Calculated properties

compound	space group	system	theory	remark	result
tetragonal Zr₂N	P4₂/mnm	-	PBEsol	-	DOS within ~0.2 eV of E_F 0.512 states/eV per atom
rhombohedral Ti₃Zr₂N₅	R3̄m	+2% [11̄00] uniaxial strain	PBE	-	DOS within ~0.2 eV of E_F 0.420 states/eV per atom; strain energy per atom 4.523 meV/atom; uniaxial normal stress (compression negative) 6.983 GPa
ZrTi3CrN5	I4mm	-	r2SCAN	-	DOS within ~0.2 eV of E_F 0.370 states/eV per atom; spin polarisation of the electronic states near the Fermi level -6.34 %; maximum atom-resolved spin moment 2.346 μ_B
tetragonal AlMo₂Ir	P4/mmm	-	SCAN	-	DOS within ~0.2 eV of E_F 0.524 states/eV per atom; average electron speed at the Fermi level 3.061 10⁵ m/s
trigonal Ge₂SbGaTe₅	P3m1	pressure: 2 GPa	PBEsol	-	DOS within ~0.2 eV of E_F 0.281 states/eV per atom
trigonal MoTiSe₂	P3̄m1	-	PBE	-	DOS within ~0.2 eV of E_F 0.778 states/eV per atom; average electron speed at the Fermi level 3.503 10⁵ m/s
trigonal BiTaI	P3m1	-	LDA	-	DOS within ~0.2 eV of E_F 0.748 states/eV per atom; average electron speed at the Fermi level 3.889 10⁵ m/s
MoReS3Se	P3m1	-	LDA	-	DOS within ~0.2 eV of E_F 0.605 states/eV per atom; maximum atom-resolved spin moment 0.001 μ_B
Co3Ni2Pd	P-3m1	-	PBE	-	DOS within ~0.2 eV of E_F 1.169 states/eV per atom; spin polarisation of the electronic states near the Fermi level -71.27 %; maximum atom-resolved spin moment 1.834 μ_B
rhombohedral Cu₃ISn₂N	R3m	cell parameters taken from Ni₃ISn₂N	PBEsol	-	DOS within ~0.2 eV of E_F 0.524 states/eV per atom
HfWC2	R-3m	-1.2% biaxial strain in the (11-20) plane	PBE	-	DOS within ~0.2 eV of E_F 0.280 states/eV per atom; average electron speed at the Fermi level 6.132 10⁵ m/s; strain energy per atom 6.761 meV/atom; average in-plane stress (σ_xx + σ_yy)/2 (tensile > 0) -8.093 GPa
trigonal MnAuCs₂Cl₆	P3̄m1	-	LAK	-	DOS within ~0.2 eV of E_F 0.450 states/eV per atom; spin polarisation of the electronic states near the Fermi level 99.30 %; maximum atom-resolved spin moment 4.361 μ_B
hexagonal molybdenum diboride	P6₃/mmc	+1.5% biaxial strain parallel to (112̄0)	AM05	-	DOS within ~0.2 eV of E_F 0.205 states/eV per atom
cubic terbium dihydride	Fm3̄m	-0.75% biaxial strain parallel to (111)	LDA (VWN)	not the ground state; doubtful: the cells may differ in a second way, such as a distortion that only some of them made, so their differences needn't come from the stated change	DOS within ~0.2 eV of E_F 3.808 states/eV per atom
PtReSe4	P3m1	at 3 GPa	LDA	-	DOS within ~0.2 eV of E_F 0.629 states/eV per atom; spin polarisation of the electronic states near the Fermi level 58.67 %; maximum atom-resolved spin moment 0.701 μ_B
Nb	Im-3m	-	PBEsol+SOC	-	DOS within ~0.2 eV of E_F 1.535 states/eV per atom; average electron speed at the Fermi level 5.528 10⁵ m/s